Computed values

The reaction O-H* + Hf(NMe2)4 → O-Hf(NMe2)3* + HNMe2 (Hf(NMe2)4 = tetrakis(dimethylamido)hafnium) at a full inhibitor layer of benzotriazole (bound by benzotriazole + OH* → C6H4N3* + H2O; 4.2 per nm²), less one molecule per cell, on amorphous HfO2 with 6.7 OH per nm² (1.19 nm² cell) was studied in rev-vdW-DF2//r2SCAN+rVV10 (remark: not checked against measurements; a surface atom is drawn up, over an unknown barrier; one patch of a glass that a learned potential made), where its reaction energy before product desorption, relative to the separated reactants equals 0.72 eV and its ΔE_r for non-interacting reactants going to non-interacting products equals 0.01 eV.
The reaction RuO4 → RuO3(Cl)* + O* (insertion of its Ru=O into the surface's bond to Cl, with what it took from the surface in brackets, in which further bonds part too) on Cu(100)-c(2×2)-Cl (fourfold hollow sites) (1.01 nm² periodic slab model) was studied in rev-vdW-DF2//r2SCAN+rVV10 (remark: not checked against measurements; other bonds change too), where its reaction energy before product desorption, relative to the separated reactants equals -0.02 eV.
The reaction MoO2Cl2 → MoOCl2(H)* + O* (in which the surface's Si-Ge bond parts, with what it took from the surface in brackets) at a full inhibitor layer of (dimethylamino)trimethylsilane (bound by SiMe3(NMe2) + H* → SiC3H9* + C2H7N; 3.3 per nm²) on OH/H-terminated Si0.5Ge0.5(100) (Si-OH and Ge-H on every dimer, alternating from side to side along the row) (1.22 nm² periodic slab model) was studied in HSE06-D3(BJ)//r2SCAN+rVV10 (remark: not checked against measurements; one random arrangement of the alloy; other bonds change too), where its reaction energy before product desorption, relative to the separated reactants equals -0.16 eV.
The reaction N-H* + Mn(EtCp)2 → N-Mn(EtCp)* + EtCpH (Mn(EtCp)2 = bis(ethylcyclopentadienyl)manganese) on amorphous Si3N4 surface with 4.3 NH2 nm⁻² and 4.3 NH nm⁻² (1.16 nm² periodic slab model) was studied in ωB97M-V//r2SCAN+rVV10 (remark: not checked against measurements; its edge-sharing tetrahedra may be unusually reactive; one patch of a glass that a learned potential made; the gas's spin state is unsure; the slab has a lower form), where its reaction energy before product desorption, relative to the separated reactants equals -1.28 eV and its ΔE_r for non-interacting reactants going to non-interacting products equals -0.41 eV.